Simulation summary

reaction NH* → H* + N* on Si-terminated ZrSi2(021) (axes c < a < b) by RPBE//rev-vdW-DF2 => ETS − EIS, with the adsorbed reactant as initial state 1.43 eV
amorphous InGaZnO4 with a low mass density of 4.75 g cm⁻³, Ga atom (bonded to 4 O; 3.83 Å from the defect) at interstitial H (charge +1; as a hydroxyl; nearest metals Ga at 2.4 Å, Ga at 2.6 Å, Zn at 2.7 Å, Zn at 2.9 Å and In at 3.2 Å) by DFT-r2SCAN (remark: not checked against measurements; a learned potential made the glass; without the cell's charged background, about 0.2 eV higher per unit of positive charge; with the core hole its sign may differ) => ΔEB(Ga 1s, initial state) with respect to the pristine-film Ga average 0.22 eV, Ga 1s BE shift (initial state only, same atom, defective minus pristine) 0.04 eV
clean AlN(10-10) surface, reaction In (adatom) + Al (top layer) → In (top layer) + Al (adatom) (an adatom's exchange into the top layer), slab model with a 1.23 nm² lateral cell by transition-state theory on HSE06-D3(BJ)//r²SCAN+rVV10 (remark: not checked against measurements) => log10 of the rate constant in s⁻¹ at 1100 °C 1.9, log10 of the rate constant in s⁻¹ at 1350 °C 3.6, log10 of the rate constant in s⁻¹ at 1600 °C 4.8
Ge (Fd-3m, no. 227), In on Ge's site at the coherent twin boundary on (111), 0 charge state, dopant plus its carrier as at high doping levels, with respect to its bulk site by HSE06 on r²SCAN geometries (VASP) (remark: not checked against measurements; the cell has little or no gap) => E_site at d = 1.2 Å from the fault center (hexagonal layer) -0.045 eV, E_site at d = 2.1 Å from the fault center (cubic layer) -0.024 eV
aqueous oxidation of the Si-H bond of Si(SiH3)(PH2)(OH)-H (a cluster model of silicon with phosphorus) by HO2⁻, with 3 extra water molecules treated explicitly, 1 mol L⁻¹ etchant, oxidation via a multistep mechanism by LC-ωPBE-D3(BJ)/SMD//B3LYP-D4 (remark: this method missed its lab check; the change with temperature is unreliable) => log10(k_Eyring/s⁻¹) per bond at 80 °C with 1 mol/L etchant 0.8
Ru (P63/mmc), Ga on Ru's site at the basal ⟨a⟩ edge dislocation, Burgers vector 1/3⟨11-20⟩, line along ⟨1-100⟩, glide plane (0001), one defect per 9.3 Å of line by DFT-PBEsol => Ga nearest-neighbour distance in bulk 2.66 Å, Löwdin atomic charge on Ga (bulk) -0.73 e
polar orthorhombic (Pca21) Hf0.5Zr0.5O2 with Cd on 3.12% of the cation sites and compensating vacancies on 1.56% of the O sites, stress-free, one quasi-random Zr16Hf15CdO63 cell, single domain, axis 1 the long one and 3 along the polarization as counted from fluorite by DFT-PBEsol (remark: not checked against measurements) => elastic modulus C44 80 GPa, elastic modulus C55 81 GPa, elastic modulus C66 115 GPa
amorphous SiO2 with 4.1 OH/nm², reaction [C2H3O2]* + Ru(chd)(CO)3 → [C2H3O2]Ru(chd)(CO)2* + CO (Ru(chd)(CO)3 = tricarbonyl(1,3-cyclohexadiene)ruthenium) at a full inhibitor layer of acetic acid (bound by AcOH + OH* → C2H3O2* + H2O; 3.4 per nm²), surface cell area 1.45 nm², p = 10 Pa by transition-state theory on ωB97M-V//r²SCAN+rVV10 (remark: not checked against measurements; from a constrained structure, not a true saddle; one patch of a glass that a learned potential made; the slab has a lower form; with estimated vibrations) => log10 of the net rate per site in s⁻¹ at 150 °C, ignoring competing reactions -11.8, log10 of the net rate per site in s⁻¹ at 250 °C, ignoring competing reactions -9.6, log10 of the net rate per site in s⁻¹ at 350 °C, ignoring competing reactions -8.1